DFT results

Ba2Ag (space group Amm2) by PBEsol (remark: without LO-TO splitting) => top zone-centre optical mode 98 cm⁻¹